Calculated properties

* amorphous InGaZnO4 of low density (5.53 g/cm³), random O atom, defect-free: LAK with a full core hole on r2SCAN geometries (remark: such values missed their lab check; a learned potential made the glass) mean O K-edge absorption onset over the 10 sites bonded to 1 In, 1 Ga and 1 Zn (cross-section threshold 0.25 Mb, 1 eV broadening, calibrated to the measured ZnO peak) 531.73 eV, mean O K-edge absorption onset over the 4 sites bonded to 1 In, 1 Ga and 2 Zn (cross-section threshold 0.25 Mb, 1 eV broadening, calibrated to the measured ZnO peak) 532.36 eV, centre of gravity of the oxygen K-edge absorption spectrum over 528–548 eV, with 1 eV broadening and calibration to the measured peak of ZnO, averaged across 64 sites 538.50 eV, center of gravity of the O K-edge absorption spectrum between 528 and 548 eV (broadened by 1 eV, calibrated against the measured peak of ZnO, lowest of 64 sites) 538.01 eV, centre of gravity of the oxygen K-edge X-ray absorption from 528 to 548 eV, with 1 eV broadening and the energy scale set by the measured ZnO peak, largest of 64 site values 538.98 eV, O K-edge NEXAFS centroid variability between sites (1 SD, n = 64) 0.21 eV
* amorphous In-Ga-Zn oxide (In:Ga:Zn = 2:1:3), O atom (neighbours Ga at 1.90 Å (which has 5 O), Zn at 1.91 Å (5 O), Zn at 1.92 Å (4 O)), defect-free, quenched sample 2, 1 eV broadening, energy scale calibrated to ZnO's measured peak: r2SCAN with a full core hole (remark: such values missed their lab check; a learned potential made the glass) onset energy of the oxygen K-edge NEXAFS spectrum at the 0.25 Mb level 531.90 eV, normalized first moment of the O K-edge XAS spectrum over 528–548 eV 538.97 eV, O K-edge XAS peak position (1st of 2 peaks) 534.1 eV, O K-edge NEXAFS peak energy (2nd peak out of 2) 539.7 eV
* non-crystalline In-Ga oxide of metal composition In:Ga = 1:2, O atom (neighbours Ga at 1.82 Å (which has 4 O), Ga at 1.91 Å (5 O), In at 2.12 Å (6 O)), defect-free, quenched sample 6, 1 eV broadening, energy scale calibrated to ZnO's measured peak: r2SCAN with a full core hole (remark: such values missed their lab check; a learned potential made the glass) onset energy of the oxygen K-edge NEXAFS spectrum at the 0.25 Mb level 532.15 eV, normalized first moment of the O K-edge XAS spectrum over 528–548 eV 539.10 eV, O K-edge XAS peak position (1st of 3 peaks) 534.4 eV, O K-edge NEXAFS peak energy (2nd peak out of 3) 538.5 eV, photon energy at the 3rd of 3 O K-edge absorption maxima 544.8 eV
* non-crystalline In-Ga oxide of metal composition In:Ga = 1:5, O atom (of a hydroxyl; neighbours Ga at 2.00 Å (which has 5 O), In at 2.23 Å (6 O), Ga at 2.26 Å (6 O); H at 0.981 Å; 0.98 Å from the defect) at interstitial H (charge +1; as a hydroxyl; nearest metals Ga at 2.4 Å, Ga at 2.6 Å, Ga at 2.7 Å, In at 2.8 Å and In at 2.9 Å), 1 eV broadening, energy scale calibrated to ZnO's measured peak: r2SCAN with half a core hole (remark: such values missed their lab check; a learned potential made the glass) onset energy of the oxygen K-edge NEXAFS spectrum at the 0.25 Mb level 533.85 eV, normalized first moment of the O K-edge XAS spectrum over 528–548 eV 540.30 eV, O K-edge XAS peak position (1st of 2 peaks) 536.3 eV, O K-edge NEXAFS peak energy (2nd peak out of 2) 539.6 eV
* non-crystalline In-Zn oxide of metal composition In:Zn = 5:1, mean spectrum of 8 random O atoms, defect-free, quenched sample 2, 1 eV broadening, energy scale calibrated to ZnO's measured peak: LAK with a full core hole on r2SCAN geometries (remark: such values missed their lab check; a learned potential made the glass) onset energy of the oxygen K-edge NEXAFS spectrum at the 0.25 Mb level 531.28 eV, normalized first moment of the O K-edge XAS spectrum over 528–548 eV 538.36 eV, O K-edge XAS peak position (1st of 3 peaks) 533.4 eV, O K-edge NEXAFS peak energy (2nd peak out of 3) 535.9 eV, photon energy at the 3rd of 3 O K-edge absorption maxima 537.8 eV